[DD-r2SCANH] monoclinic CaPb3Ge2O8 (C2), under uniaxial strain of -1% in the [010] direction: calculated smallest direct gap = 4.927 eV